Calculated properties

Ge34Sb5 (P-1), (001) surface
functional: RPBE
remark: relaxed again to a volume 9% larger than its try's
Ead of H using RPBE: -0.16 eV
ΔE_OH* (RPBE): -0.15 eV
ΔE(*H) − ΔE(*OH) (GGA-RPBE): -0.01 eV

intermetallic Ac₂Pd₅Au(112) surface (P4/mmm)
functional: RPBE
Ead of H using RPBE: -0.59 eV
ΔE_OH* (RPBE): -0.59 eV
ΔE(*H) − ΔE(*OH) (GGA-RPBE): -0.01 eV

intermetallic Fe₂Co₃Al(101̄2) surface (P3̄m1)
functional: RPBE
Ead of H using RPBE: -0.60 eV
Ead of N using RPBE: -0.55 eV
hydrogen adsorption energy minus nitrogen adsorption energy calculated with the RPBE functional: -0.04 eV

intermetallic Pd₅Pb(0001) surface (P3̄m1), slab: large
functional: RPBE
Ead of H using RPBE: -0.51 eV
Ead of S using RPBE: -0.85 eV
hydrogen adsorption energy minus sulfur adsorption energy calculated with the RPBE functional: 0.34 eV